Calculated properties

A Ga atom (bonded to 5 O; 3.84 Å from the defect) at interstitial H (charge +1; as a hydroxyl; nearest metals Ga at 2.4 Å, Ga at 2.6 Å, In at 2.7 Å, Ga at 2.9 Å and Ga at 3.6 Å) in amorphous InGaO_x (In/Ga = 1/5) was studied in r2SCAN (remark: not checked against measurements; a learned potential made the glass; without the cell's charged background, about 0.2 eV higher per unit of positive charge; with the core hole its sign may differ), where its initial-state ΔBE(Ga 1s) vs. the Ga mean in the defect-free film equals -0.34 eV and its initial-state Ga 1s core-level binding energy shift relative to the same atom in the defect-free structure equals 0.03 eV.
Within HSE06-D3//r²SCAN+rVV10, SiMe3Cl adsorbed on GaN(0001), with OH on three in four of the top Ga atoms and H2O on the rest (non-dissociative adsorption, θ = 0.95 nm⁻²) (remark: not checked against measurements; the slab has an unscreened polarization field; the surface is metastable, as it has a lower form; at best metastable, as a reacted form is lower in r2SCAN+rVV10) is found to have an E_slab+ads − E_slab − E_ads,free of -0.48 eV.
tetragonal C₂Y (structure optimized with r2SCAN) was studied in PBEsol, where its specific Sharvin conductance, (001) plane equals 0.823 ×10¹⁵ S/m², its specific Sharvin conductance, (100) plane equals 0.682 ×10¹⁵ S/m², its specific Sharvin conductance, (110) plane equals 0.632 ×10¹⁵ S/m², its specific Sharvin conductance, (101) plane equals 0.727 ×10¹⁵ S/m² and its specific Sharvin conductance, (111) plane equals 0.669 ×10¹⁵ S/m².
Within r²SCAN+rVV10, the reaction O-[C3H9Si]* + Hf(NEtMe)4 → O-Hf(NEtMe)3* + [C3H9Si]NEtMe (Hf(NEtMe)4 = tetrakis(ethylmethylamido)hafnium) at a full inhibitor layer of (dimethylamino)trimethylsilane (bound by SiMe3(NMe2) + H* → SiC3H9* + C2H7N; 2.8 per nm²), less one molecule per cell, on amorphous SiO₂ film surface with an areal OH density of 4.1/nm² (simulation cell cross-section 1.45 nm²) (remark: not checked against measurements; one patch of a glass that a learned potential made; the slab has a lower form) is found to have a TS energy relative to separated reactants of 1.38 eV, an activation barrier relative to the adsorbed state of 2.20 eV and a reaction energy with the products still adsorbed, referenced to the separated reactants of -0.17 eV.
Within HSE06 ΔSCF on r²SCAN+rVV10 geometries, a C atom (bonded to 3 H and C) of intact adsorbed EtSH on amorphous Al2O3 with 7.2 F per nm² (coverage 0.90 per nm²) (remark: its lab check passed, but had no case like this; one small patch, and a learned potential made the glass; the surface is metastable, as it has a lower form; a bond of the surface opens) is found to have a BE(C 1s) relative to E_vac of the surface prior to adsorption (single-line experimental calibration) of 291.29 eV.
Within transition-state theory on r²SCAN+rVV10, the reaction Si-O + HBr → Si-Br + H-O of one molecule with one Si-O bond in bridged organosilica glass (SiCOH) with 25% CH₂ and 75% O bridges (simulated as Si₃₂C₁₆O₄₈H₃₂) (scission of one 1.64 Å bond chosen for its low-lying transition state, with 3 O and 1 C around the attacked silicon and 2 Si subtending 135° at the leaving oxygen) (remark: not checked against measurements; the glass is a bond-switching model; may be several orders of magnitude too high; rough, as the saddle's unstable mode wasn't resolved; no tunnelling or back reaction) is found to have a log10 of the first-order rate constant in s⁻¹ at 25 °C for a molecule adjacent to the bond of -7.1 and a log10 per-bond rate (s⁻¹, equilibrated with 1 bar of gas, 25 °C) of -13.1.
Within ωB97X-D3(BJ), gaseous SiMe3(acac)⁻ (doublet, anion of: (acetylacetonato)trimethylsilane) is found to have a center-to-ligand d_min(Si–C) of 1.913 Å, a maximum centre-to-ligand Si–C distance of 1.961 Å, a center-to-ligand d_min(Si–O) of 1.731 Å, a maximum centre-to-ligand Si–O distance of 1.898 Å, a smallest angle subtended at silicon by two bonded carbon atoms of 94 deg and a maximum C–Si–C valence angle of 120 deg.
Within r²SCAN-D4//ωB97X-D3(BJ), the electron-induced heterolytic dissociation Co(C₂H₄)₂ → Co(C₂H₄)⁻ + C₂H₄⁺ in the gas phase (remark: not checked against measurements; a ground state's spin is unsure) is found to have a minimum energy thermochemically required for the reaction at 0 K of 11.74 eV.